Relaxed structures from a DFT study of the aqueous oxidation of the Si-Ge bond of Si(OH)-Ge at a corner of a ten-atom cage cut from silicon and capped with H, as on a (111) face, with Si elsewhere (a cluster model of SiGe) by HO2⁻; 3 further explicit waters, multistep oxidation

They can include metastable forms and fragments. Learned potentials proposed many of the starting structures.

The reactants' complex (1 Ge, 23 H, 6 O and 9 Si atoms, charge -1, singlet), relaxed in B3LYP-D4 in a continuum of water:
39
pbc="F F F"
O 1.74 -1.662 0.04
Si 0.444 -0.71 -0.18
Si -1.568 -1.944 -0.104
Si -3.469 -0.591 -0.384
Si -3.343 0.488 -2.462
Si -1.398 1.798 -2.547
Si -1.507 3.416 -0.85
Si -1.647 2.369 1.244
Si -3.575 1.037 1.303
Ge 0.273 0.964 1.546
Si 0.489 0.43 -2.247
O 4.061 0.506 -0.339
O 4.053 -0.869 -0.783
O 1.493 -4.301 -0.203
O 2.616 -1.808 2.535
O 4.469 0.156 2.305
H 4.269 0.419 0.633
H -1.679 -2.661 1.2
H -1.581 -2.989 -1.17
H -4.703 -1.43 -0.336
H -4.544 1.347 -2.667
H -3.321 -0.522 -3.558
H -1.322 2.483 -3.872
H -0.297 4.285 -0.903
H -2.695 4.289 -1.07
H -1.722 3.405 2.317
H -3.694 0.377 2.634
H -4.792 1.876 1.109
H 0.171 0.292 2.941
H 1.538 1.858 1.588
H 0.541 -0.55 -3.372
H 1.709 1.279 -2.36
H 3.13 -1.191 -0.49
H 0.996 -4.453 -1.019
H 1.577 -3.307 -0.14
H 2.252 -1.779 1.599
H 1.886 -1.499 3.094
H 3.814 -0.576 2.462
H 5.335 -0.231 2.507

The products' complex (1 Ge, 23 H, 6 O and 9 Si atoms, charge -1, singlet), relaxed in B3LYP-D4 in a continuum of water:
39
pbc="F F F"
O 0.84 -0.446 2.667
Si 0.192 -0.526 1.205
Si 1.164 -2.337 0.009
Si 0.216 -2.835 -2.086
Si -2.125 -2.904 -1.937
Si -2.921 -0.903 -1.007
Si -2.229 0.927 -2.315
Si 0.028 0.889 -2.977
Si 0.72 -1.224 -3.713
Ge 1.346 1.485 -1.07
Si -2.155 -0.773 1.209
O -0.246 3.04 2.057
O 0.364 0.9 0.357
O 3.227 0.682 2.695
O -0.27 1.335 4.252
O 2.555 3.375 2.36
H -0.109 2.339 1.382
H 0.977 -3.562 0.844
H 2.637 -2.169 -0.166
H 0.715 -4.158 -2.568
H -2.7 -3.12 -3.296
H -2.556 -4.046 -1.082
H -4.414 -0.915 -1.051
H -3.059 0.948 -3.554
H -2.49 2.201 -1.588
H 0.25 1.91 -4.041
H 0.028 -1.573 -4.986
H 2.184 -1.18 -3.989
H 1.485 2.998 -0.826
H 2.716 0.783 -0.964
H -2.621 -2.001 1.919
H -2.81 0.391 1.877
H -0.357 2.529 2.892
H 2.329 0.224 2.679
H 3.691 0.344 1.915
H 0.14 0.611 3.679
H -1.141 0.993 4.505
H 2.817 2.431 2.464
H 1.58 3.339 2.25

An intermediate (1 Ge, 23 H, 6 O and 9 Si atoms, charge -1, singlet), relaxed in B3LYP-D4 in a continuum of water:
39
pbc="F F F"
O 0.026 1.747 -1.906
Si 0.033 0.891 -0.443
Si -1.505 -0.872 -0.2
Si -0.785 -2.591 1.237
Si 0.432 -1.674 3.017
Si 2.431 -0.746 2.219
Si 3.657 -2.392 1.083
Si 2.398 -3.094 -0.76
Si 0.528 -4.187 0.125
Ge 1.585 -1.094 -1.855
Si 1.962 1.126 0.871
O -1.068 2.009 0.377
O -0.567 3.375 0.52
O -3.766 2.4 0.327
O -1.226 4.192 -1.976
O -3.948 3.688 -2.07
H 0.618 1.421 -2.599
H -1.79 -1.446 -1.546
H -2.827 -0.42 0.335
H -2.01 -3.249 1.786
H -0.38 -0.629 3.705
H 0.731 -2.733 4.024
H 3.225 -0.26 3.389
H 4.958 -1.804 0.648
H 3.981 -3.504 2.025
H 3.202 -4.07 -1.562
H -0.292 -4.806 -0.957
H 0.884 -5.28 1.077
H 0.897 -1.717 -3.138
H 2.919 -0.556 -2.518
H 3.138 1.391 -0.006
H 1.883 2.285 1.813
H -0.849 3.79 -0.341
H -4.197 1.533 0.353
H -2.797 2.198 0.354
H -2.198 4.051 -2.073
H -0.818 3.323 -2.19
H -3.975 3.222 -1.196
H -4.489 4.483 -1.951
